Simulation summary

Compound & Case & Functional & Remark & Result \\
\hline
In-Ga-Zn oxide (amorphous, 2:1:1 metal atomic ratio) & O atom (bonded to 2 In and 1 Zn at 1.94 to 2.17 Å), melt-quench model no. 8, without defects & r2SCAN & such values missed their lab check; a learned potential made the glass & NQCC C_Q for ¹⁷O 4.49 MHz; EFG asymmetry parameter η 0.32 \\
In-Ga-Zn oxide (amorphous, 2:1:2 metal atomic ratio) & O atom (bonded to 2 In and 1 Ga; 3.99 Å from the defect) at an O vacancy holding one H (charge +1; as H on metal; the missing O was bonded to 2 In and 1 Zn; nearest metals In at 2.0 Å, Zn at 2.1 Å, In at 2.1 Å, Zn at 2.9 Å and Ga at 3.6 Å) & HSE06 on r²SCAN geometries & such values missed their lab check; a learned potential made the glass & NQCC C_Q for ¹⁷O 4.50 MHz \\
InGaZnO4 quenched into the amorphous state at 3 K ps⁻¹ & O atom (bonded to 1 In, 2 Ga and 1 Zn; 3.74 Å from the defect) at an O vacancy (charge +2; the missing O was bonded to 3 Ga; nearest metals Ga at 1.6 Å, Ga at 2.1 Å, Ga at 2.7 Å, Ga at 2.7 Å and In at 3.2 Å) & HSE06 on r²SCAN geometries & such values missed their lab check; a learned potential made the glass; includes a lasting rearrangement of the glass & NQCC C_Q for ¹⁷O -3.04 MHz \\
Ga-Zn-O in the amorphous phase (Ga:Zn at. ratio 2:1) & O atom (bonded to 2 Ga and 1 Zn; 3.86 Å from the defect) at an O vacancy holding two H (charge 0; as two H on metals; the missing O was bonded to 3 Ga; nearest metals Ga at 1.8 Å, Ga at 2.1 Å, Ga at 2.2 Å, Zn at 3.4 Å and Ga at 3.5 Å) & r2SCAN & such values missed their lab check; a learned potential made the glass & NQCC C_Q for ¹⁷O 5.17 MHz; EFG asymmetry parameter η 0.41 \\
amorphous In-Ga oxide (In:Ga = 1:5) & O atom (bonded to 1 In and 2 Ga; 3.08 Å from the defect) at an O vacancy (charge +2; the missing O was bonded to 1 In and 2 Ga; nearest metals Ga at 2.1 Å, In at 2.3 Å, Ga at 3.1 Å, Ga at 3.5 Å and In at 3.6 Å) & HSE06 on r²SCAN geometries & such values missed their lab check; a learned potential made the glass & NQCC C_Q for ¹⁷O 6.19 MHz \\
In-Ga-Zn oxide (amorphous, 1:1:2 metal atomic ratio) & O atom (bonded to 2 Ga; 3.14 Å from the defect) at an O vacancy holding one H (charge +1; as H on metal; the missing O was bonded to 1 In and 2 Zn; nearest metals Zn at 1.9 Å, Zn at 1.9 Å, In at 2.8 Å, Ga at 3.2 Å and Ga at 3.4 Å) & HSE06 on r²SCAN geometries & such values missed their lab check; a learned potential made the glass; the sign means little, as η is near 1 & NQCC C_Q for ¹⁷O 4.81 MHz \\
amorphous In-Ga oxide (In:Ga = 2:1) & O atom (bonded to 3 In and 1 Ga at 1.89 to 2.33 Å), defect-free, quenched sample 4 & HSE06 on r²SCAN geometries & such values missed their lab check; a learned potential made the glass & NQCC C_Q for ¹⁷O 3.22 MHz \\
amorphous Ga-Zn oxide (Ga:Zn = 1:5) & O atom (bonded to 4 Zn; 3.78 Å from the defect) (the higher in coupling of 2 such) at interstitial H (charge -1; as a hydroxyl; nearest metals Zn at 2.3 Å, Zn at 2.4 Å, Zn at 2.6 Å, Ga at 2.6 Å and Zn at 2.6 Å) & HSE06 on r²SCAN geometries & such values missed their lab check; a learned potential made the glass; metals trap two of the electrons, and in HSE06 such forms are almost never as stable as charge +1; includes a lasting rearrangement of the glass & NQCC C_Q for ¹⁷O 2.27 MHz \\
In-Zn-O in the amorphous phase (In:Zn at. ratio 1:1) & O atom (bonded to 2 In and 2 Zn at 2.04 to 2.21 Å), melt-quench model no. 7, without defects & r2SCAN & such values missed their lab check; a learned potential made the glass & NQCC C_Q for ¹⁷O -3.46 MHz; EFG asymmetry parameter η 0.44 \\
In-Ga-Zn oxide (amorphous, 1:4:1 metal atomic ratio) & O atom (bonded to 1 In, 1 Ga and 1 Zn; to 1 In, 2 Ga and 1 Zn without the defect; 2.98 Å from the defect) at an O vacancy with one H 2.6 Å away (charge -1; as H on metal; the missing O was bonded to 1 In and 2 Ga; the metals nearest to the vacant site are Ga at 1.4 Å, In at 1.9 Å, Ga at 2.1 Å, Zn at 3.1 Å and Ga at 3.4 Å) & r2SCAN & such values missed their lab check; a learned potential made the glass; metals trap two of the electrons, and in HSE06 such forms are almost never as stable as charge +1; the sign means little, as η is near 1 & NQCC C_Q for ¹⁷O -4.73 MHz; EFG asymmetry parameter η 0.90 \\
In-Ga-O in the amorphous phase (In:Ga at. ratio 1:2) & O atom (neighbours Ga at 1.92 Å (which has 4 O), Ga at 1.95 Å (4 O), Ga at 2.03 Å (5 O), In at 2.59 Å (6 O); 3.77 Å from the defect) at interstitial H (charge -1; as H on metal; nearest metals Ga at 1.5 Å, In at 2.7 Å, Ga at 2.8 Å, Ga at 3.5 Å and Ga at 3.6 Å) & LAK on r²SCAN geometries & such values missed their lab check; a learned potential made the glass; usually not the lowest form at this charge; includes a lasting rearrangement of the glass & NQCC C_Q for ¹⁷O 3.65 MHz; EFG asymmetry parameter η 0.64 \\
In-Ga-Zn oxide (amorphous, 1:3:2 metal atomic ratio) & O atom (bonded to 3 Ga; 3.68 Å from the defect) at an O vacancy with one H 3.9 Å away (charge -1; as H on metal; the missing O was bonded to 2 Ga and 1 Zn; the metals nearest to the vacant site are Zn at 1.2 Å, Ga at 1.8 Å, Ga at 2.2 Å, Zn at 3.1 Å and Zn at 3.6 Å) & LAK on r²SCAN geometries & such values missed their lab check; a learned potential made the glass; metals trap two of the electrons, and in HSE06 such forms are almost never as stable as charge +1; includes a lasting rearrangement of the glass & NQCC C_Q for ¹⁷O 4.94 MHz \\